{"formula": "PdNiB2", "sg": "Pmn21", "xc": "PBEsol", "enthalpy of formation [eV atom⁻¹]": -0.16}
{"formula": "Be2 Cd1 Pb1 Se4", "sg": "I4̄", "xc": "PET-OMat-S (machine-learned potential)", "B0 [GPa]": 48}